DFT results

We ran BEEF-vdW on CCl3F3Sn (C2/m) (remark: doubtful: it includes the strain energy of another functional's geometry) and found that its formation enthalpy is -1.28 eV/atom.
When Hf2ZrVMn2Si4 (Cm) is calculated with DFT-r2SCAN, the a-axis length is 9.560 angstrom, the cell parameter along the b axis is 3.908 angstrom, the unit-cell parameter c is 9.284 angstrom, the D_calc is 7.875 g/cc, the average nearest-neighbor distance is 2.429 angstrom and the lattice angle β of the conventional cell is 118.7 °.
We ran DFT-r2SCAN on Hg5ZnS4TeSe (Pm) (external pressure of 1 GPa) and found that its distance from selenium to the furthest atom in its first coordination sphere is 2.676 angstrom and its ΔV/V0 is -1.732 %.
We ran rVV10 on PtTeSe (P-3m1) and found that its C33 is 47.07 GPa, its C44 is 23.48 GPa and its VRH Poisson's ratio is 0.281.
When Ta5Mn4Ni (P4/mmm) (under biaxial strain of +3% in the (001) plane) is calculated with optB86b-vdW (remark: doubtful), the mean density of states in a window of roughly ±0.2 eV centred on EF is 0.626 states/eV per atom.
We ran HSEsol on Cr2Ga2Se5 (P-3m1) and found that its magnetic moment per atom is 0.88 μ_B/atom.
When Mg4RhPdGe2 (P-6m2) is calculated with DFT-r2SCAN, the D_calc is 5.366 g/cc, the average nearest-neighbor distance is 2.664 angstrom, the a-axis length is 4.320 angstrom, the unit-cell parameter c is 8.651 angstrom and the avg. NN distance at the Rh site (11 neighbors) is 2.761 angstrom.
We ran MVS on CrCo3 (I4/mmm) (remark: doubtful) and found that its computed VBM–CBM gap is 0.00 eV.